Computed values

Within r²SCAN, the (0001) surface of GdCl3 (P63/m) (6.1 Å film) (remark: doubtful: it includes the strain energy of another functional's geometry) is found to have an E_surf of 0.43 J/m2.
Within optB88-vdW, an atomically thin sheet of ordered Hf0.5Zr0.5NI (R3m) (1-layer-thick film) (remark: doubtful) is found to have an electron affinity (EA) of 4.44 eV.
A neutral Sn-on-Se antisite (Sn_Se) in SnPt2Se6 (R-3) (36-atom simulation cell, with respect to the elemental phases) was studied in PBE+D3(BJ), where its E_f equals 0.50 eV.
LaAg2Mg (Fm-3m) was studied in PET-MAD-S 1.6 (machine-learned potential), where its V/N equals 23.6 Å3/atom.
SnPtSSe3 (Pm) was studied in HSE06@PBE, where its calculated minimum direct band gap equals 0.924 eV.
A neutral vacant Si site (Vac_Si) in ordered Sn0.5Si0.5C (P3m1) (36-atom simulation cell, with respect to the elemental phases) was studied in PET-OMat-S (machine-learned potential), where its E_f equals 6.65 eV.
LaYAl2O6 (R32) was studied in WC (remark: doubtful: it includes the strain energy of another functional's geometry), where its E_f equals -3.39 eV atom⁻¹.
Within rev-vdW-DF2, an atomically thin sheet of PbSnO2 (P4mm) (layer count 3) is found to have an average distance from each atom to its closest neighbor of 2.278 Å, a thickness excluding van der Waals radii of 12.54 Å and an average layer-to-layer distance of 5.079 Å.
A neutral vacant N site (Vac_N) (site 4 of 8) in ordered In0.5Ga0.5N (P3m1) (48-atom simulation cell, with respect to the elemental phases) was studied in MACE-MPA-0 (machine-learned potential), where its E_f equals 1.10 eV.
A sheet of 1T-FeCl2 (P-3m1) (4 layers) was studied in rev-vdW-DF2, where its average distance from each atom to its closest neighbor equals 2.450 Å, its thickness excluding van der Waals radii equals 20.43 Å and its average layer-to-layer distance equals 5.868 Å.
Within PET-OMat-S (machine-learned potential), TaWMo (P3m1) is found to have an E_f of -0.10 eV atom⁻¹.
Within LDA, the (110) surface of CsTlClI (P4mm) (10.6 Å film) is found to have an electron affinity (EA) of 2.47 eV.
Within GGA-PBE, Nb incorporated on the Ta sublattice (Nb_Ta) in TaMo2N3 (Pmm2) (12.5% Nb substitution) is found to have a density of states within about 0.4 eV of the Fermi energy of 0.444 states/eV per atom.
a Co2B(101) slab (I4/mcm) (film 8.0 angstroms in thickness) was studied in GGA-PBEsol, where its magnetic moment equals 0.66 Bohr magnetons per atom.
Within LDA, Mn2CoNi (P4/mmm) is found to have a magnetic moment of 2.09 Bohr magnetons per atom.
Within HSE06, ordered In0.2Ga0.2Al0.6As (R3m) is found to have a calculated minimum direct band gap of 1.129 eV.
Within PET-MAD-S 1.6 (machine-learned potential), N incorporated on the C sublattice (N_C) in Nb2C (P-3m1) (1 of 9 replaced) is found to have a ΔE_sub of -1.06 eV.
theta-Al2Cu (I4/mcm) was studied in GGA-PBEsol, where its E_f equals -0.18 eV atom⁻¹. When Al2Cu (I4/mcm) is measured, the formation enthalpy is -40.2 kJ/mol (θ).
a CsCl-type MgAu(110) slab (film 20.8 angstroms in thickness) was studied in GGA-PBEsol, where its E_surf equals 0.96 J/m2.
Within GGA-PBEsol, HfTaTi2Ge4Si4 (C222) is found to have a V/N of 15.2 Å3/atom.
Within MACE-MPA-0 (machine-learned potential), YSc3B8 (P6/mmm) is found to have a V/N of 10.5 Å3/atom.
TaMoS2Se2 (Cm) was studied in MS2 (remark: doubtful: it includes the strain energy of another functional's geometry), where its E_f equals -0.86 eV atom⁻¹.
Within PBE+D3(BJ), an atomically thin sheet of ordered HfSe0.75S1.25 (Cm) (layer count 2) is found to have an average distance from each atom to its closest neighbor of 2.572 Å, a thickness excluding van der Waals radii of 9.213 Å and an average layer-to-layer distance of 5.942 Å.
a SnGe5(010) slab (Imm2) (H-passivated thin film, t = 18.5 Å) was studied in GGA-PBEsol, where its centre-to-centre vertical distance between the film's highest and lowest atoms other than hydrogen equals 16.55 Å and its minimum interatomic distance excluding H atoms equals 2.445 Å.